Simulation summary

* a-In-Ga-O (cation ratio In:Ga = 3:1), O atom (bonded to 2 In and 2 Ga; 3.18 Å from the defect) at interstitial H (charge +1; as a hydroxyl; nearest metals Ga at 2.4 Å, In at 2.6 Å, In at 2.7 Å, In at 3.4 Å and In at 3.6 Å): DFT-r2SCAN (remark: such values missed their lab check; a learned potential made the glass) ¹⁷O NMR quadrupolar coupling parameter C_Q -3.36 MHz, electric field gradient asymmetry parameter 0.76
* a-In-Zn-O (cation ratio In:Zn = 1:1), O atom (bonded to 3 In and 1 Zn; 3.05 Å from the defect) at an O vacancy (charge 0; the missing O was bonded to 2 In and 2 Zn; nearest metals Zn at 1.7 Å, In at 1.8 Å, In at 2.1 Å, Zn at 2.3 Å and Zn at 3.0 Å): DFT-r2SCAN (remark: such values missed their lab check; a learned potential made the glass) ¹⁷O NMR quadrupolar coupling parameter C_Q -3.28 MHz, electric field gradient asymmetry parameter 0.85
* a-In–Ga–Zn–O with cation ratio In:Ga:Zn = 1:2:1, O atom (bonded to 1 In and 2 Ga; 2.88 Å from the defect) at interstitial H (charge -1; as H on metal; nearest metals Ga at 1.6 Å, Zn at 2.2 Å, Zn at 2.6 Å, Ga at 3.1 Å and Ga at 3.2 Å): HSE06 on r2SCAN geometries (remark: such values missed their lab check; a learned potential made the glass; usually not the lowest form at this charge; includes a lasting rearrangement of the glass) ¹⁷O NMR quadrupolar coupling parameter C_Q 6.13 MHz
* amorphous Ga-Zn oxide (Ga:Zn = 5:1), O atom (bonded to 2 Ga at 1.75 to 1.79 Å), defect-free, quenched sample 4: r2SCAN with semicore states (remark: such values missed their lab check; a learned potential made the glass; the sign means little, as η is near 1) ¹⁷O NMR quadrupolar coupling parameter C_Q 4.58 MHz
* amorphous In-Ga-Zn oxide (In:Ga:Zn = 1:1:2), O atom (neighbours Zn at 1.96 Å (which has 5 O), Zn at 1.99 Å (3 O), Zn at 2.00 Å (3 O), Zn at 2.00 Å (4 O); 2.54 Å from the defect) at an O vacancy holding one H (charge -1; as H on metal; the missing O was bonded to 2 Ga and 1 Zn; nearest metals Ga at 1.5 Å, Ga at 1.7 Å, Zn at 2.1 Å, Zn at 3.2 Å and Zn at 3.4 Å): DFT-r2SCAN (remark: such values missed their lab check; a learned potential made the glass; metals trap two of the electrons, and in HSE06 such forms are almost never as stable as charge +1) ¹⁷O NMR quadrupolar coupling parameter C_Q -1.13 MHz, electric field gradient asymmetry parameter 0.46
* amorphous In-Ga-Zn oxide (In:Ga:Zn = 2:1:3), O atom (bonded to 4 Zn; 3.16 Å from the defect) at an O vacancy (charge 0; the missing O was bonded to 1 In and 3 Zn; nearest metals In at 1.4 Å, Zn at 1.9 Å, Zn at 2.0 Å, Zn at 2.2 Å and Zn at 3.2 Å): HSE06 on r2SCAN geometries (remark: such values missed their lab check; a learned potential made the glass) ¹⁷O NMR quadrupolar coupling parameter C_Q 2.35 MHz
* a-In–Ga–Zn–O with cation ratio In:Ga:Zn = 3:1:1, O atom (bonded to 2 In and 2 Zn; to 2 In and 3 Zn without the defect; 3.54 Å from the defect) at interstitial H (charge +1; as a hydroxyl; nearest metals In at 2.4 Å, Zn at 2.5 Å, Zn at 2.6 Å, In at 2.6 Å and In at 2.6 Å): LAK on r2SCAN geometries (remark: such values missed their lab check; a learned potential made the glass) ¹⁷O NMR quadrupolar coupling parameter C_Q 1.48 MHz
* amorphous In-Ga-Zn oxide (In:Ga:Zn = 2:3:1), O atom (bonded to 2 Ga and 1 Zn at 1.83 to 2.09 Å), defect-free, quenched sample 7: LAK on r2SCAN geometries (remark: such values missed their lab check; a learned potential made the glass) ¹⁷O NMR quadrupolar coupling parameter C_Q 4.87 MHz